Computed values

Within DFT (PBEsol), Y_{Ti} in cubic SrTiO₃ (1 in every 8 substituted) is found to have a substitution energy of 3.47 eV.
Cd_{Tl} in Tl₂Pt₂O₇ pyrochlore (1 in every 8 substituted) was studied in HSE06 hybrid DFT (remark: doubtful: it includes the strain energy of another functional's geometry), where its substitution energy equals 0.53 eV.
Within DFT-LDA, Cu_{Co} in Zr₅CoPb₃ (P6₃/mcm, hexagonal) (1 in every 4 substituted) (remark: doubtful: it includes the strain energy of another functional's geometry) is found to have a substitution energy of 0.08 eV.
Zr_{Nb} (site 3 of 3) in Nb₅Ru₆Pt (C2/m, monoclinic) (1 in every 10 substituted) was studied in PET-OMat-S (machine-learned potential), where its substitution energy equals -0.71 eV.